Calculated properties

Formula & Case & Theory & Remark & ΔE$_{ads}$ (negative means binding) [eV] \\
\hline
Sb(OEt)3 adsorbed on α-cristobalite SiO2(101) with 4.9 single silanols per nm² & molecular adsorption, coverage 0.61 nm⁻² & RPBE-D3//r2SCAN+rVV10 & the same calculation in r2SCAN+rVV10 missed its lab check & -1.08 \\